{"formula": "Al5PAs4", "sg": "I-4", "xc": "PBEsol", "remark": "without LO-TO splitting", "highest zone-center phonon frequency [cm-1]": 406}
{"formula": "tetragonal LiSc2Ga2", "sg": "P4/mbm", "xc": "PBE", "remark": "without LO-TO splitting", "highest zone-center phonon frequency [cm-1]": 392}
{"formula": "rhombohedral Ga5P2As2Sb", "sg": "R3m", "xc": "MACE-MPA-0 (machine-learned potential)", "remark": "without LO-TO splitting", "highest zone-center phonon frequency [cm-1]": 348}
{"formula": "CdHgSTe", "sg": "P3m1", "xc": "Stillinger-Weber (force field)", "remark": "without LO-TO splitting", "highest zone-center phonon frequency [cm-1]": 328}
{"formula": "BiSbSTe2", "sg": "Cm", "xc": "PET-OMAD-S (machine-learned potential)", "remark": "without LO-TO splitting", "highest zone-center phonon frequency [cm-1]": 214}
{"formula": "orthorhombic Ni2GaBi", "sg": "Pmc2_1", "xc": "SevenNet-l3i5 (machine-learned potential)", "remark": "without LO-TO splitting", "highest zone-center phonon frequency [cm-1]": 256}
{"formula": "monoclinic TiNbCN", "sg": "C2/m", "xc": "PBEsol", "remark": "without LO-TO splitting", "highest zone-center phonon frequency [cm-1]": 669}
{"formula": "orthorhombic C", "sg": "Fmmm", "case": "two-dimensional crystal, 2 layers", "xc": "rVV10", "remark": "without LO-TO splitting", "highest zone-center phonon frequency [cm-1]": 1554}
{"formula": "Cd4S2SeTe", "sg": "Cm", "xc": "PET-OMat-S+D3(BJ) (machine-learned potential)", "remark": "without LO-TO splitting", "highest zone-center phonon frequency [cm-1]": 267}
{"formula": "orthorhombic Ga3Al2P3As2", "sg": "Imm2", "xc": "PBEsol", "remark": "without LO-TO splitting", "highest zone-center phonon frequency [cm-1]": 435}
{"formula": "Sn5S7Se3", "sg": "Cm", "xc": "PET-OMAD-S+D3(BJ) (machine-learned potential)", "remark": "without LO-TO splitting", "highest zone-center phonon frequency [cm-1]": 321}
{"formula": "tetragonal Al5P3Sb2", "sg": "I-4m2", "xc": "PBEsol", "remark": "without LO-TO splitting", "highest zone-center phonon frequency [cm-1]": 425}